Computed values

formula  case  method  remark  result
bare Ru(10-10)  reaction C5H14NSi* → CH2* + C4H12NSi* at a full inhibitor layer of (dimethylamino)trimethylsilane (bound by SiMe3(NMe2) → SiC5H14N* + ½ H2; 2.2 per nm²), 0.92 nm² cell  rev-vdW-DF2//r2SCAN+rVV10  r2SCAN+rVV10 missed its lab check on layers' densities and losses; its electronic state is in doubt; r2SCAN+rVV10's magnetism here may be an artefact; the products may lie far above their lowest places  reaction energy (to the adsorbed products) -0.29 eV
hydroxylated α-cristobalite SiO2(101) (4.9 single silanols/nm²)  reaction O-H* + HfCl4 → O-HfCl3* + HCl at a full inhibitor layer of (dimethylamino)trimethylsilane (bound by SiMe3(NMe2) + H* → SiC3H9* + C2H7N; 2.5 per nm²), less one molecule per cell,, in-plane cell area 1.63 nm², pressure of the gas 10 Pa  transition-state theory on HSE06-D3(BJ)//r2SCAN+rVV10  not checked against measurements; from a constrained structure, not a true saddle; with estimated vibrations  Arrhenius activation energy of the reaction from the adsorbed state (250 °C) 0.68 eV; log10 of the rate constant of the reaction from the adsorbed state in s⁻¹ (250 °C) 6.6; log10 of the reaction probability per collision (250 °C) -0.2